Relaxed structures from a DFT study of interstitial C near the interface of nitrided SiO2 on 4H-SiC(11-20)

They can include metastable forms and reference structures, such as a clean host or a free molecule. Learned potentials proposed many of the starting structures, and made any amorphous part.

A periodic cell (C69H4N12O60Si107), relaxed in r2SCAN:
252
Lattice="10.6618 0 0 0 10.0772 0 0.2082 1.0451 27.3764" pbc="T T T"
Si 2.631 0.263 0.525
C 2.735 2.196 0.528
Si 0.973 2.914 0.627
Si 8.044 0.409 0.711
Si 10.003 5.387 0.665
Si 6.242 7.823 0.691
Si 0.964 7.866 0.722
C 6.338 9.692 0.676
Si 6.286 2.869 0.771
Si 4.62 5.323 0.838
N 10.063 7.142 0.835
N 1.024 9.634 0.809
N 7.874 2.159 0.896
N 6.239 4.623 0.898
N 0.931 4.665 0.854
N 4.658 7.093 0.97
C 7.344 7.145 2.044
C 3.598 9.791 2.034
Si 0.103 0.247 2.149
C 0.075 2.132 2.119
C 8.99 4.653 2.106
Si 9.059 7.798 2.118
Si 3.562 7.943 2.068
C 8.999 9.695 2.13
Si 5.394 0.265 2.159
C 5.376 2.136 2.227
Si 3.607 2.747 2.195
Si 8.946 2.766 2.164
Si 1.871 5.289 2.218
Si 7.226 5.256 2.185
C 1.865 7.174 2.189
C 3.639 4.643 2.273
Si 6.559 7.748 3.631
Si 2.719 0.237 3.692
Si 8.104 0.213 3.716
C 2.704 2.122 3.719
C 8.115 2.095 3.738
Si 6.333 2.686 3.748
Si 0.936 2.756 3.718
C 6.412 4.527 3.745
C 0.957 4.65 3.746
Si 9.845 5.275 3.72
C 9.844 7.178 3.725
C 6.299 9.635 3.688
C 0.951 9.682 3.728
C 3.975 7.557 3.77
Si 0.952 7.789 3.753
Si 4.628 5.068 3.866
C 5.073 6.788 3.894
Si 0.07 0.231 5.281
C 0.069 2.123 5.274
C 5.388 2.09 5.27
Si 3.593 2.709 5.289
Si 8.958 2.739 5.284
C 3.583 4.589 5.326
C 8.969 4.629 5.273
Si 7.192 5.247 5.282
Si 1.812 5.255 5.304
C 7.248 7.15 5.275
Si 8.993 7.783 5.293
C 3.576 9.713 5.287
C 8.96 9.667 5.274
Si 5.389 10.262 5.256
C 1.687 7.147 5.362
Si 3.384 7.837 5.426
C 2.705 2.122 6.841
C 8.048 2.119 6.82
Si 0.933 2.746 6.83
Si 6.266 2.738 6.81
C 0.934 4.627 6.843
C 6.268 4.636 6.815
Si 4.486 5.267 6.821
Si 9.825 5.261 6.83
C 4.455 7.167 6.817
Si 6.258 7.774 6.775
C 0.926 9.676 6.843
C 6.27 9.66 6.8
Si 2.698 10.324 6.844
Si 8.05 10.299 6.81
C 9.795 7.153 6.862
Si 0.875 7.785 6.883
C 5.374 2.122 8.348
C 7.127 7.158 8.339
Si 5.377 10.302 8.342
C 10.699 2.121 8.367
Si 8.923 2.743 8.369
Si 3.598 2.752 8.374
C 3.601 4.641 8.37
C 8.922 4.63 8.363
Si 1.821 5.264 8.373
Si 7.146 5.266 8.357
C 1.818 7.161 8.378
Si 3.593 7.786 8.383
Si 8.901 7.781 8.369
C 3.596 9.676 8.369
C 8.923 9.672 8.363
Si 10.698 10.307 8.382
C 2.7 2.125 9.919
C 8.029 2.122 9.912
Si 0.918 2.742 9.91
Si 6.253 2.749 9.889
C 0.924 4.631 9.906
C 6.259 4.638 9.898
Si 4.485 5.269 9.904
Si 9.807 5.261 9.904
C 4.489 7.166 9.916
C 9.813 7.158 9.896
Si 0.933 7.782 9.908
Si 6.263 7.787 9.883
C 0.93 9.673 9.931
C 6.261 9.675 9.879
Si 2.708 10.306 9.917
Si 8.038 10.306 9.902
C 5.368 2.136 11.423
C 10.69 2.118 11.447
C 3.604 4.646 11.442
C 8.909 4.628 11.45
Si 1.817 5.256 11.437
Si 7.136 5.274 11.437
C 1.83 7.164 11.428
C 7.159 7.171 11.415
Si 8.946 7.788 11.431
C 8.924 9.68 11.445
Si 5.383 10.312 11.413
Si 8.905 2.735 11.465
Si 3.579 2.755 11.462
Si 3.611 7.788 11.458
C 3.595 9.685 11.463
Si 10.702 10.298 11.482
C 2.651 2.135 13.045
C 8.004 2.116 13.043
Si 0.876 2.712 13.016
Si 6.237 2.761 12.98
C 0.916 4.616 12.983
C 6.251 4.651 13.015
Si 4.466 5.28 13.002
Si 9.829 5.273 12.961
C 4.537 7.162 13.021
C 9.872 7.161 12.963
Si 0.979 7.779 12.983
Si 6.302 7.787 12.975
C 6.278 9.682 12.953
Si 2.691 10.328 13.012
Si 8.055 10.288 13.013
C 0.936 9.667 13.085
N 1.999 7.097 14.25
N 10.559 1.997 14.33
N 5.211 2.133 14.257
N 3.478 4.617 14.318
N 7.307 7.13 14.275
Si 1.867 5.361 14.417
Si 8.92 7.808 14.441
N 8.995 9.57 14.352
Si 5.335 10.447 14.373
Si 8.975 2.756 14.54
Si 3.63 2.865 14.473
C 8.982 4.659 14.547
Si 7.227 5.37 14.462
Si 3.575 7.813 14.487
C 3.637 9.678 14.489
Si 10.583 10.322 14.568
H 3.129 10.034 15.396
O 6.342 10.112 15.582
O 0.902 5.144 15.733
H 8.394 2.262 15.808
O 6.445 4.919 15.803
O 9.626 7.101 15.752
Si 9.962 5.49 15.917
O 4.172 7.313 15.913
O 3.138 2.513 16.003
O 0.428 9.897 16.086
O 4.147 4.682 17.13
Si 5.731 5.045 17.227
Si 6.393 10.013 17.163
Si 3.329 3.32 17.416
O 9.521 5.041 17.41
Si 4.637 7.591 17.433
O 5.138 9.114 17.627
O 7.776 9.337 17.587
Si 0.528 9.972 17.718
O 6.406 1.408 17.777
O 5.841 6.561 17.765
O 0.391 1.442 18.138
O 1.892 3.583 18.075
O 6.403 3.997 18.247
O 1.957 9.433 18.252
O 4.214 2.504 18.512
O 3.43 7.334 18.475
O 10.081 9.141 18.575
Si 5.824 2.564 18.714
Si 0.944 2.667 19.015
Si 9.866 5.022 18.987
Si 8.526 9.282 19.01
O 0.425 6.052 19.299
Si 2.744 8.516 19.336
O 10.321 3.541 19.453
O 7.881 8.026 19.796
O 8.612 5.492 19.907
O 8.271 10.594 19.938
O 3.933 9.338 20.053
O 6.306 2.335 20.223
O 1.833 2.179 20.271
O 1.781 7.919 20.494
Si 0.657 6.794 20.725
Si 8.43 6.867 20.767
Si 7.211 1.211 20.957
O 9.899 7.408 21.222
O 6.15 10.151 21.443
Si 4.564 9.791 21.464
Si 2.373 1.864 21.745
O 3.758 1.053 21.846
O 1.037 5.713 21.877
O 7.47 6.625 22.034
O 8.059 1.967 22.116
O 1.187 1.016 22.463
O 4.317 8.585 22.513
O 2.681 3.197 22.619
O 9.68 4.128 22.625
O 7.004 4.222 22.946
Si 8.331 3.284 23.029
Si 0.18 5.166 23.142
Si 6.851 5.8 23.298
O 5.318 6.318 23.562
Si 4.975 7.904 23.817
O 10.183 6.383 23.95
O 6.439 8.545 23.998
Si 1.052 10.875 24.058
Si 2.338 3.429 24.185
O 1.196 4.553 24.228
O 10.167 10.736 24.433
O 1.943 9.612 24.49
O 8.605 2.797 24.557
O 7.707 5.99 24.671
O 1.692 2.084 24.813
O 7.587 10.531 25
O 3.609 3.836 25.08
Si 9.118 6.664 25.113
O 4.065 8.278 25.116
O 8.905 8.265 25.069
Si 8.919 1.343 25.181
Si 7.446 8.941 25.172
Si 2.897 9.222 25.733
Si 4.059 4.075 26.612
O 9.583 6.114 26.565
O 6.856 8.405 26.572
O 3.416 10.557 26.564
O 9.198 1.33 26.765
O 5.605 3.525 26.815
H 0.42 3.655 26.777
O 1.961 8.402 26.769
O 4.138 5.696 26.882
H 6.012 11.073 27.154

A periodic cell (C69H4N12O60Si107), relaxed in r2SCAN:
252
Lattice="10.6618 0 0 0 10.0772 0 0.2082 1.0451 27.3764" pbc="T T T"
Si 2.631 0.153 0.581
C 2.723 2.118 0.552
Si 0.954 2.87 0.627
Si 7.999 0.417 0.711
Si 9.937 5.393 0.687
Si 0.925 7.827 0.735
Si 6.178 7.822 0.695
C 6.287 9.698 0.684
Si 6.261 2.858 0.773
Si 4.577 5.281 0.763
N 1.002 9.574 0.802
N 7.842 2.162 0.904
N 0.868 4.631 0.917
N 6.191 4.609 0.879
N 4.606 7.033 0.891
N 9.997 7.141 0.897
C 10.666 2.003 2.021
Si 0.037 0.163 2.098
C 8.893 4.696 2.081
C 7.167 7.179 2.139
C 3.624 9.651 2.111
C 8.923 9.691 2.134
Si 5.376 0.272 2.191
C 5.344 2.154 2.239
Si 3.574 2.73 2.194
Si 8.919 2.792 2.172
C 3.581 4.631 2.22
Si 7.141 5.297 2.174
Si 1.876 5.352 2.161
C 1.878 7.201 2.189
Si 3.648 7.763 2.195
Si 8.936 7.809 2.171
Si 2.748 0.161 3.705
Si 8.065 0.255 3.727
C 2.728 2.046 3.72
C 8.068 2.162 3.743
Si 0.895 2.28 3.679
C 0.348 3.915 3.704
Si 9.753 5.315 3.721
C 9.738 7.245 3.74
Si 6.283 7.806 3.728
C 0.925 9.683 3.726
C 6.279 9.701 3.724
Si 6.272 2.778 3.758
C 6.281 4.671 3.754
C 0.983 5.134 3.789
Si 4.494 5.279 3.762
C 4.5 7.182 3.764
Si 0.91 7.762 3.752
Si 5.399 0.253 5.273
C 10.688 2.04 5.332
C 5.381 2.147 5.287
Si 3.592 2.745 5.275
Si 8.945 2.78 5.277
C 3.617 4.641 5.299
C 8.911 4.681 5.302
Si 7.146 5.296 5.301
C 1.852 7.244 5.32
C 7.142 7.186 5.281
Si 3.63 7.817 5.303
Si 8.909 7.816 5.284
C 3.626 9.688 5.275
C 8.915 9.692 5.287
Si 10.696 10.25 5.317
Si 1.902 5.381 5.352
Si 8.046 0.262 6.826
C 2.718 2.134 6.823
C 8.045 2.154 6.826
Si 0.946 2.753 6.814
Si 6.269 2.771 6.826
C 0.945 4.655 6.806
C 6.269 4.657 6.839
Si 4.504 5.278 6.842
Si 9.822 5.301 6.814
C 4.498 7.175 6.839
C 9.828 7.193 6.818
Si 0.944 7.812 6.847
Si 6.27 7.809 6.821
C 6.271 9.699 6.818
Si 2.721 10.317 6.819
C 0.947 9.681 6.851
C 5.378 2.144 8.359
C 10.714 2.147 8.362
Si 3.604 2.764 8.37
Si 8.935 2.771 8.366
C 3.602 4.652 8.369
C 8.943 4.659 8.363
Si 1.825 5.278 8.367
Si 7.167 5.291 8.365
C 1.834 7.171 8.368
C 7.168 7.185 8.351
Si 3.609 7.802 8.373
Si 8.944 7.809 8.357
C 3.606 9.693 8.365
C 8.94 9.699 8.363
Si 5.384 10.328 8.354
Si 10.715 10.33 8.381
C 2.71 2.141 9.916
C 8.043 2.145 9.912
Si 0.93 2.76 9.908
Si 6.265 2.771 9.894
C 0.935 4.648 9.902
C 6.273 4.66 9.901
Si 4.497 5.287 9.902
Si 9.822 5.283 9.904
C 4.508 7.184 9.909
C 9.836 7.179 9.893
Si 0.952 7.8 9.9
Si 6.285 7.808 9.889
C 0.944 9.691 9.929
C 6.276 9.696 9.884
Si 2.72 10.322 9.914
Si 8.054 10.328 9.903
C 10.703 2.135 11.446
C 5.381 2.155 11.426
C 3.618 4.663 11.44
Si 1.832 5.274 11.433
Si 7.15 5.293 11.441
C 1.848 7.181 11.422
C 7.176 7.189 11.419
Si 8.963 7.807 11.429
C 8.938 9.699 11.446
Si 5.397 10.33 11.416
Si 3.592 2.771 11.459
Si 8.919 2.754 11.465
C 8.923 4.648 11.45
Si 3.629 7.805 11.453
C 3.61 9.702 11.46
Si 10.716 10.315 11.481
C 8.018 2.132 13.044
C 2.665 2.15 13.042
Si 0.89 2.728 13.015
Si 6.25 2.777 12.983
C 0.93 4.632 12.98
C 6.265 4.667 13.019
Si 4.48 5.296 13.001
Si 9.843 5.29 12.961
C 4.552 7.178 13.018
C 9.887 7.177 12.961
Si 0.994 7.795 12.978
Si 6.318 7.804 12.978
C 6.292 9.699 12.955
Si 2.705 10.343 13.01
Si 8.069 10.305 13.014
C 0.95 9.683 13.082
N 2.013 7.112 14.245
N 10.574 2.01 14.329
N 5.223 2.148 14.26
N 3.491 4.631 14.316
N 7.322 7.144 14.279
Si 1.881 5.376 14.415
Si 8.935 7.823 14.441
N 9.009 9.585 14.352
Si 5.347 10.462 14.375
Si 8.99 2.771 14.541
Si 3.642 2.879 14.472
C 8.997 4.674 14.548
Si 7.24 5.385 14.467
Si 3.589 7.827 14.482
C 3.65 9.692 14.487
Si 10.598 10.334 14.567
H 3.14 10.047 15.393
O 6.351 10.12 15.583
O 0.917 5.158 15.733
H 8.41 2.277 15.809
O 6.46 4.93 15.809
O 9.642 7.114 15.752
Si 9.977 5.503 15.919
O 4.188 7.319 15.906
O 3.143 2.523 15.999
O 0.444 9.897 16.081
O 4.155 4.682 17.132
Si 5.739 5.048 17.232
Si 6.4 10.014 17.164
Si 3.336 3.32 17.417
O 9.534 5.05 17.409
Si 4.641 7.594 17.43
O 5.141 9.118 17.625
O 7.779 9.33 17.585
Si 0.533 9.972 17.714
O 6.419 1.409 17.779
O 5.842 6.563 17.771
O 0.384 1.445 18.12
O 1.901 3.576 18.085
O 6.408 3.997 18.253
O 1.961 9.441 18.263
O 4.222 2.498 18.509
O 3.425 7.335 18.46
O 10.085 9.14 18.57
Si 5.831 2.562 18.717
Si 0.943 2.657 19.012
Si 9.873 5.019 18.988
Si 8.53 9.275 19.008
O 0.433 6.046 19.305
Si 2.748 8.511 19.336
O 10.324 3.536 19.449
O 7.89 8.017 19.793
O 8.619 5.486 19.911
O 8.267 10.583 19.939
O 3.948 9.315 20.057
O 6.306 2.325 20.227
O 1.814 2.139 20.268
O 1.788 7.912 20.495
Si 0.664 6.787 20.731
Si 8.437 6.861 20.77
Si 7.21 1.199 20.961
O 9.905 7.402 21.226
Si 4.565 9.771 21.473
O 6.149 10.142 21.456
Si 2.349 1.821 21.744
O 3.745 1.028 21.847
O 1.045 5.705 21.882
O 7.473 6.625 22.036
O 8.065 1.954 22.114
O 1.172 0.961 22.465
O 4.311 8.568 22.524
O 2.642 3.158 22.615
O 9.695 4.108 22.631
O 7.016 4.213 22.931
Si 8.339 3.271 23.027
Si 0.19 5.152 23.148
Si 6.853 5.788 23.292
O 5.315 6.293 23.554
Si 4.949 7.87 23.83
O 10.184 6.369 23.948
O 6.4 8.525 24.044
Si 1.024 10.832 24.062
Si 2.315 3.384 24.183
O 1.21 4.545 24.235
O 10.138 10.705 24.436
O 1.916 9.577 24.509
O 8.599 2.784 24.557
O 7.706 5.975 24.668
O 1.646 2.052 24.811
O 8.891 8.255 25.048
O 7.563 10.52 25.003
O 3.603 3.734 25.077
Si 9.115 6.657 25.105
O 4.013 8.204 25.121
Si 8.899 1.329 25.185
Si 7.435 8.931 25.189
Si 2.852 9.149 25.754
Si 4.04 3.986 26.608
O 9.587 6.121 26.558
O 6.898 8.399 26.611
O 3.395 10.466 26.604
H 0.437 3.68 26.743
O 9.166 1.324 26.772
O 5.593 3.475 26.819
O 4.088 5.615 26.838
O 1.881 8.332 26.765
H 5.947 11.094 27.177

A periodic cell (C69H4N12O60Si107, charge +1, net moment 1 μB), relaxed in r2SCAN:
252
Lattice="10.6618 0 0 0 10.0772 0 0.2082 1.0451 27.3764" pbc="T T T"
Si 2.621 0.271 0.514
C 2.726 2.195 0.516
Si 0.962 2.933 0.615
Si 6.267 7.838 0.649
Si 8.05 0.431 0.701
Si 9.985 5.416 0.659
Si 0.98 7.884 0.739
C 6.335 9.71 0.671
Si 6.29 2.883 0.756
Si 4.615 5.3 0.778
N 4.665 7.062 0.842
N 1.024 9.647 0.815
N 7.873 2.178 0.897
N 6.238 4.637 0.884
N 0.91 4.688 0.853
N 10.079 7.166 0.865
Si 3.613 7.945 1.948
C 3.606 9.791 2.03
Si 0.102 0.27 2.147
C 0.068 2.156 2.115
C 8.965 4.689 2.109
C 7.326 7.185 2.055
Si 9.066 7.827 2.132
C 8.997 9.729 2.136
Si 5.404 0.31 2.151
C 5.368 2.175 2.218
Si 3.59 2.741 2.176
Si 8.94 2.804 2.158
C 3.607 4.643 2.229
Si 1.853 5.305 2.209
Si 7.199 5.295 2.18
C 1.93 7.202 2.213
C 4.83 7.598 3.272
Si 6.583 7.918 3.611
Si 2.719 0.225 3.682
Si 8.128 0.299 3.721
C 2.705 2.113 3.716
C 8.1 2.18 3.736
Si 0.932 2.763 3.716
C 6.306 4.647 3.748
C 0.951 4.662 3.744
Si 9.836 5.295 3.721
C 9.852 7.199 3.731
C 0.948 9.698 3.727
C 6.345 9.768 3.695
Si 6.297 2.748 3.751
Si 0.974 7.812 3.758
Si 4.478 5.027 3.856
C 4.283 6.806 4.16
C 7.175 7.192 5.231
C 3.612 9.649 5.242
Si 0.07 0.245 5.283
Si 5.409 0.219 5.263
C 0.06 2.14 5.27
C 5.383 2.113 5.275
Si 3.58 2.675 5.31
Si 8.95 2.775 5.292
C 8.942 4.664 5.269
Si 1.803 5.242 5.315
Si 7.163 5.287 5.282
C 1.748 7.152 5.341
Si 8.968 7.806 5.286
C 8.956 9.696 5.269
C 3.557 4.524 5.365
Si 3.463 7.789 5.477
C 2.699 2.085 6.844
C 8.046 2.135 6.82
Si 0.929 2.74 6.835
Si 6.266 2.75 6.821
C 0.921 4.628 6.844
C 6.267 4.647 6.817
Si 9.812 5.272 6.834
C 9.795 7.166 6.839
Si 6.264 7.794 6.8
C 0.931 9.672 6.833
C 6.273 9.676 6.804
Si 2.706 10.29 6.836
Si 8.055 10.317 6.819
Si 4.479 5.236 6.857
C 4.481 7.146 6.88
Si 0.889 7.788 6.871
C 7.143 7.165 8.339
C 5.373 2.126 8.351
C 10.699 2.121 8.367
Si 3.592 2.736 8.384
Si 8.924 2.749 8.378
C 3.589 4.625 8.384
C 8.921 4.638 8.364
Si 1.813 5.261 8.383
Si 7.148 5.272 8.368
C 1.816 7.159 8.374
Si 3.592 7.782 8.42
Si 8.915 7.791 8.373
C 3.602 9.667 8.368
C 8.929 9.679 8.36
Si 5.38 10.307 8.354
Si 10.705 10.309 8.387
C 2.699 2.119 9.924
C 8.03 2.126 9.913
Si 0.918 2.741 9.918
Si 6.254 2.752 9.899
C 0.922 4.63 9.91
C 6.259 4.641 9.9
Si 4.483 5.263 9.92
Si 9.807 5.264 9.913
C 4.494 7.16 9.931
C 9.817 7.16 9.895
Si 0.934 7.783 9.915
Si 6.268 7.789 9.893
C 0.932 9.672 9.929
C 6.265 9.677 9.881
Si 2.709 10.303 9.926
Si 8.042 10.31 9.909
C 5.369 2.137 11.425
C 10.691 2.118 11.449
C 3.603 4.643 11.449
Si 1.818 5.255 11.446
Si 7.137 5.275 11.446
C 1.833 7.163 11.428
C 7.162 7.172 11.417
Si 8.948 7.79 11.438
C 8.926 9.681 11.446
Si 5.385 10.313 11.421
Si 8.907 2.736 11.473
Si 3.579 2.752 11.473
C 8.909 4.63 11.452
Si 3.614 7.787 11.474
C 3.598 9.684 11.465
Si 10.704 10.298 11.489
C 2.653 2.134 13.05
C 8.006 2.116 13.045
Si 0.877 2.712 13.024
Si 6.239 2.762 12.987
C 0.917 4.615 12.986
C 6.252 4.651 13.018
Si 4.468 5.28 13.013
Si 9.83 5.273 12.969
C 4.539 7.162 13.028
C 9.873 7.161 12.964
Si 0.98 7.779 12.989
Si 6.304 7.788 12.983
C 6.28 9.682 12.955
Si 2.692 10.328 13.02
Si 8.056 10.289 13.02
C 0.938 9.667 13.084
N 2.001 7.097 14.25
N 10.559 1.996 14.331
N 5.212 2.133 14.258
N 3.478 4.616 14.322
N 7.31 7.129 14.276
Si 1.869 5.361 14.425
Si 8.921 7.809 14.446
N 8.997 9.57 14.351
Si 5.337 10.447 14.381
Si 8.976 2.757 14.548
Si 3.632 2.864 14.484
Si 7.229 5.37 14.47
Si 3.576 7.813 14.496
C 3.639 9.678 14.493
C 8.984 4.659 14.551
Si 10.585 10.321 14.573
H 3.131 10.035 15.399
O 6.349 10.112 15.583
O 0.902 5.144 15.737
H 8.393 2.26 15.812
O 6.443 4.916 15.804
O 9.63 7.101 15.753
Si 9.963 5.49 15.926
O 4.176 7.308 15.915
O 3.143 2.51 16.01
O 0.435 9.886 16.08
O 4.15 4.679 17.132
Si 5.733 5.043 17.233
Si 6.398 10.012 17.167
Si 3.332 3.319 17.425
O 9.518 5.04 17.413
Si 4.642 7.588 17.437
O 5.142 9.111 17.623
O 7.783 9.34 17.587
Si 0.533 9.969 17.714
O 6.404 1.408 17.778
O 5.847 6.559 17.765
O 0.386 1.443 18.115
O 1.891 3.582 18.076
O 1.964 9.435 18.249
O 6.409 3.994 18.25
O 4.217 2.506 18.522
O 3.431 7.331 18.472
O 10.088 9.138 18.573
Si 5.828 2.563 18.719
Si 0.938 2.66 19.004
Si 9.865 5.016 18.991
Si 8.534 9.282 19.01
O 0.425 6.045 19.302
Si 2.747 8.514 19.332
O 10.318 3.533 19.45
O 7.891 8.025 19.794
O 8.611 5.487 19.913
O 8.281 10.593 19.941
O 3.941 9.332 20.049
O 6.314 2.333 20.227
O 1.823 2.15 20.255
O 1.783 7.919 20.49
Si 0.663 6.791 20.724
Si 8.436 6.866 20.765
Si 7.219 1.207 20.957
O 9.904 7.397 21.231
O 6.158 10.146 21.444
Si 4.572 9.789 21.456
Si 2.372 1.845 21.724
O 3.764 1.051 21.839
O 1.055 5.711 21.877
O 7.47 6.635 22.033
O 8.062 1.964 22.124
O 1.195 0.99 22.455
O 4.313 8.59 22.515
O 2.669 3.184 22.595
O 9.689 4.128 22.617
O 7.01 4.228 22.945
Si 8.337 3.29 23.02
Si 0.195 5.157 23.134
Si 6.854 5.806 23.29
O 5.322 6.324 23.569
Si 4.976 7.908 23.81
O 10.206 6.368 23.958
O 6.435 8.56 23.998
Si 1.052 10.863 24.046
Si 2.341 3.409 24.159
O 1.207 4.537 24.226
O 10.168 10.746 24.43
O 1.92 9.592 24.507
O 8.612 2.819 24.558
O 7.71 6.004 24.667
O 1.706 2.065 24.805
O 8.929 8.28 25.015
O 7.593 10.55 24.996
O 3.623 3.796 25.055
Si 9.124 6.676 25.089
O 4.071 8.281 25.121
Si 7.474 8.957 25.136
Si 8.925 1.364 25.17
Si 2.896 9.216 25.728
Si 4.06 4.045 26.58
O 9.563 6.158 26.568
O 6.935 8.418 26.562
O 3.416 10.553 26.572
O 9.202 1.347 26.762
O 5.609 3.517 26.811
H 0.407 3.679 26.767
O 4.126 5.666 26.845
O 1.983 8.404 26.799
H 6.012 11.095 27.148
